{"compound": "rubidium nickel trichloride (RbNiCl3)", "space_group": "#194", "method": "PBEsol+U", "maximum local spin moment [Bohr magnetons]": 1.637, "lab value": "ordered moment 1.6 μB (for Ni, extrapolated to 0 K)"}
{"compound": "Cr2TlO5", "space_group": "#31", "method": "r2SCAN", "maximum local spin moment [Bohr magnetons]": 1.910}
{"compound": "K2MgMnF6", "space_group": "P4/mmm", "method": "PBE+U", "maximum local spin moment [Bohr magnetons]": 4.650}
{"compound": "YCo3B4O12", "space_group": "#155", "method": "r2SCAN", "maximum local spin moment [Bohr magnetons]": 0.000}
{"compound": "Cs3Mn2O2F7", "space_group": "#15", "method": "PBE+U", "maximum local spin moment [Bohr magnetons]": 2.830}
{"compound": "Ba2NdSbO6", "space_group": "#148", "method": "PBE", "maximum local spin moment [Bohr magnetons]": 2.970}
{"compound": "NbNiAs", "space_group": "#62", "method": "PBE", "maximum local spin moment [Bohr magnetons]": 0.000}
{"compound": "H2FeO2", "system": "isolated sheet, -0.5% in-plane biaxial strain", "method": "PBEsol", "maximum local spin moment [Bohr magnetons]": 3.605, "energy relative to the unstrained structure [meV per atom]": 0.328, "avg. in-plane σ_2D (tension > 0) [N/m]": -0.321}